First-principles data

rVV10 gives the Ag_Sn defect in CaSn2Br6 (C2/m) (1 out of 6) (remark: doubtful) a substitution energy of 1.73 eV.

DFT (PBEsol) predicts that the Si_Ge defect in Pd7InGe2 (Fmmm) (1 out of 6) has a substitution energy of -0.65 eV.

DFT (PBEsol) gives the Co_Fe defect in NaLa2FeO6 (R-3) (1 out of 4) a substitution energy of 1.86 eV.

r2SCAN meta-GGA gives the Pd_Ni defect in Co6PtNi2Al3 (P-1) (1 out of 4) (remark: doubtful) a substitution energy of -0.23 eV.

AM05 gives Ag substituting for As in Cu3AsSe4 (I-42m) (1 in 4) (remark: doubtful: it includes the strain energy of another functional's geometry) a substitution energy of 0.71 eV.

DFT (PBEsol) predicts that the In_Pd defect (next to 8 Zr) in ordered Hf0.5Zr1.5Pd (P4mm) (1 out of 8) has a substitution energy of 1.12 eV.

HSE06 hybrid DFT predicts that the Cd_Pb defect in Ba3ScPb2O9 (P-3m1) (1 out of 4) (remark: doubtful: a missing or small moment may come from starting with too little spin, or none) has a substitution energy of 3.31 eV.

r²SCAN+SOC gives W substituting for Sc in CrB-type ScSi (Cmcm) (1 in 14) (remark: doubtful: it includes the strain energy of another functional's geometry) a substitution energy of 2.19 eV.

DFT (PBEsol) gives the Ge_Al defect in Ta3Ru4Al (P4/mmm) (1 out of 4) a substitution energy of 1.07 eV.

r²SCAN+SOC gives the Br_Te defect in CuCo2Te4 (I41/amd) (1 out of 16) (remark: doubtful: it includes the strain energy of another functional's geometry) a substitution energy of 0.01 eV.

HSE06 hybrid DFT gives the Pb_Na defect in KNa2Au3As2 (R-3m) (1 out of 8) (remark: doubtful: it includes the strain energy of another functional's geometry) a substitution energy of 1.82 eV.

PET-OMat-S (machine-learned potential) predicts that the Ir_Pt defect in Ca3Pt2In3 (P31m) (1 out of 6) has a substitution energy of 1.10 eV.